Simulation summary

| Formula | Space group | Theory | Result |
|---|---|---|---|
| Ni2FeNbO6 (nickel iron niobium oxide) | R3 | r2SCAN+U | rms displacement at 298 K (O, c) 0.076 Å; rms displacement at 298 K (O, perpendicular to c) 0.071 Å |
| Sr6MnN5 | P63/mcm | DFT (r2SCAN) | rms displacement at 298 K (Sr, c) 0.097 Å; rms displacement at 298 K (Sr, perpendicular to c) 0.098 Å; rms displacement at 298 K (Mn, c) 0.083 Å; rms displacement at 298 K (Mn, perpendicular to c) 0.073 Å; rms displacement at 298 K (N, c) 0.118 Å; rms displacement at 298 K (N, perpendicular to c) 0.094 Å |
| Ba3AlHO4 | Pnma | DFT (r2SCAN) | rms displacement at 298 K (Ba, a) 0.089 Å; rms displacement at 298 K (Ba, b) 0.085 Å; rms displacement at 298 K (Ba, c) 0.095 Å; rms displacement at 298 K (Al, a) 0.076 Å; rms displacement at 298 K (Al, b) 0.072 Å; rms displacement at 298 K (Al, c) 0.077 Å |
| LaZr2F11 (lanthanum zirconium fluoride) | Ibam | DFT (r2SCAN) | rms displacement at 298 K (La, a) 0.073 Å; rms displacement at 298 K (La, b) 0.072 Å; rms displacement at 298 K (La, c) 0.070 Å; rms displacement at 298 K (Zr, a) 0.058 Å; rms displacement at 298 K (Zr, b) 0.063 Å; rms displacement at 298 K (Zr, c) 0.086 Å |
| Sr3In2P4 (strontium indium phosphide) | Pnnm | r2SCAN+rVV10 | rms displacement at 298 K (P, a) 0.106 Å; rms displacement at 298 K (P, b) 0.088 Å; rms displacement at 298 K (P, c) 0.086 Å |
| BTe | R-3m | r2SCAN+rVV10 | rms displacement at 298 K (B, c) 0.101 Å; rms displacement at 298 K (B, perpendicular to c) 0.081 Å; rms displacement at 298 K (Te, c) 0.096 Å; rms displacement at 298 K (Te, perpendicular to c) 0.072 Å |
| CsNa3P4O12·4H2O | Imm2 | DFT (r2SCAN) | rms displacement at 298 K (O, a) 0.134 Å; rms displacement at 298 K (O, b) 0.139 Å; rms displacement at 298 K (O, c) 0.143 Å |
| HgBeSe2 | I-42d | DFT (r2SCAN) | rms displacement at 298 K (Hg, c) 0.160 Å; rms displacement at 298 K (Hg, perpendicular to c) 0.136 Å; rms displacement at 298 K (Be, c) 0.107 Å; rms displacement at 298 K (Be, perpendicular to c) 0.107 Å; rms displacement at 298 K (Se, c) 0.103 Å; rms displacement at 298 K (Se, perpendicular to c) 0.096 Å |
| Cs2RbAs2Cl9 | P-3m1 | r2SCAN+rVV10 | rms displacement at 298 K (Cl, c) 0.164 Å; rms displacement at 298 K (Cl, perpendicular to c) 0.171 Å |
| Sr(N3)2 (strontium diazide) | Fddd | DFT (r2SCAN) | rms displacement at 298 K (Sr, a) 0.095 Å; rms displacement at 298 K (Sr, b) 0.095 Å; rms displacement at 298 K (Sr, c) 0.116 Å; rms displacement at 298 K (N, a) 0.117 Å; rms displacement at 298 K (N, b) 0.127 Å; rms displacement at 298 K (N, c) 0.151 Å |
| AuCrS2 | R-3m | DFT (r2SCAN) | rms displacement at 298 K (Au, c) 0.067 Å; rms displacement at 298 K (Au, perpendicular to c) 0.146 Å; rms displacement at 298 K (Cr, c) 0.071 Å; rms displacement at 298 K (Cr, perpendicular to c) 0.074 Å; rms displacement at 298 K (S, c) 0.066 Å; rms displacement at 298 K (S, perpendicular to c) 0.082 Å |
| SrMnSeO6 | P312 | r2SCAN+U | rms displacement at 298 K (Sr, c) 0.070 Å; rms displacement at 298 K (Sr, perpendicular to c) 0.088 Å; rms displacement at 298 K (Mn, c) 0.075 Å; rms displacement at 298 K (Mn, perpendicular to c) 0.057 Å; rms displacement at 298 K (Se, c) 0.070 Å; rms displacement at 298 K (Se, perpendicular to c) 0.056 Å |